formula & symmetry & case & theory & remark & result \\
\hline
tetragonal Au4Ge & P4/nbm & - & r2SCAN & - & density of states N(E) averaged over approximately EF ± 0.2 eV 0.210 states/eV per atom \\
tetragonal CuAl8 & I4/mmm & +2% biaxial strain in the (001) plane, other dimensions held & r2SCAN & - & avg. NN distance rNN 2.785 Å; minimum first-shell distance around Cu 2.778 Å; maximum first-shell Cu–neighbour separation r_max 2.816 Å \\
TeSe & P1 & - & r2SCAN-L & doubtful: it relaxed to a cell whose proportions differ from the given one's by over 8% & volume per atom 32.3 Å³ per atom \\
rhombohedral BaSrRhGe & R3m & -3% biaxial strain in the (0001) plane & PBEsol & doubtful & average electron speed at the Fermi level 2.342 10⁵ m/s \\
AgAlSiS4 & I-4 & - & MS0 & - & conduction-band effective mass 0.36 m₀ \\
tetragonal LaCo2GeSb & P4/nmm & on the lattice of LaAg2GeSb & PBEsol+DMFT & - & highest long-lived on-site d-electron moment in the paramagnetic (PM) phase 1.831 μB; maximum short-time (τ = 0) d-shell moment 1.949 μB \\
rhombohedral ordered Ge0.5Si3.5C & R3m & -0.5% biaxial strain in the (11-20) plane & r2SCAN & - & density of states N(E) averaged over approximately EF ± 0.2 eV 0.068 states/eV per atom; E_strained − E_unstrained 0.729 meV atom⁻¹; mean in-plane stress σ∥ (positive = tensile) -1.378 GPa \\
trigonal MnFe2Co4Pt2 & P3m1 & - & HSE06 & doubtful: it includes the strain energy of another functional's geometry & ΔHf -0.11 eV atom⁻¹ \\
monoclinic tantalum diarsenide & C2/m & +1.5% shear strain between [010] and [001] & HSE06 & - & computed band-gap energy 0.00 eV \\
trigonal ordered Mg0.5Cd0.5BeS2 & P3m1 & - & SevenNet-l3i5+D3(BJ) (machine-learned potential) & - & volume per atom 18.4 Å³ per atom \\
NaLiZnS2 & P3m1 & - & WC & - & directional harmonic mean hole mass ⟨1/mh*⟩⁻¹ 0.689 m₀ \\
tetragonal niobium tetratelluride & P4/mcc & +0.75% biaxial strain in the (100) plane & MACE-MPA-0 (machine-learned potential) & - & E_strained − E_unstrained 0.880 meV atom⁻¹; mean in-plane stress σ∥ (positive = tensile) 0.631 GPa \\
rhombohedral ferric sulfide & R-3 & - & BEEF-vdW & - & volume per atom 14.8 Å³ per atom \\
tetragonal ordered Mg0.2Cd0.4Zn0.4O & I-4m2 & - & PBEsol & - & conduction-band effective mass 0.10 m₀ \\
rhombohedral In4Ga2AlP7 & R3m & - & SCAN+rVV10 & - & computed minimum direct band gap 1.024 eV \\
tetragonal PdNi2Al & P4/mmm & - & PET-OMat-S (machine-learned potential) & - & volume per atom 12.5 Å³ per atom \\